Computed values

Calculations on tetragonal Sr₂PtAuAl₁₂ (I4/mmm, #139) with r²SCAN+SOC yield a formation enthalpy of -0.46 eV/atom.
Calculations on orthorhombic Hf₃Nb₃Pt₂ (Pmm2, #25) with PET-OMat-S (machine-learned potential) yield a formation enthalpy of -0.48 eV/atom.